Computed values

Within rev-vdW-DF2, P absorbed interstitially below the stepped Rh(211) surface (areal phosphorus concentration 1.4 nm⁻², lowest-energy configuration with the atom 2.15–4.3 Å below the surface) (remark: a host atom moved far off its site; metastable, as a structure with a displaced host atom lies lower) is found to have a perpendicular height of phosphorus measured from the outermost atoms of the clean surface of -4.38 Å, a nearest-neighbor P–Rh distance of 2.17 Å and an atoms-in-molecules (AIM) charge of phosphorus of 0.27 e.
Within rev-vdW-DF2, the transition state for diffusion of P into the Si-terminated Mo3Si(110) surface (1.5 P atoms/nm², between its most stable site on the surface and that up to 2.15 Å deep) (remark: the saddle leads to a state with a displaced host atom) is found to have a perpendicular height of phosphorus measured from the outermost atoms of the clean surface of -0.38 Å, a nearest-neighbor P–Mo distance of 2.28 Å, a nearest-neighbor P–Si distance of 2.31 Å and an atoms-in-molecules (AIM) charge of phosphorus of -0.88 e.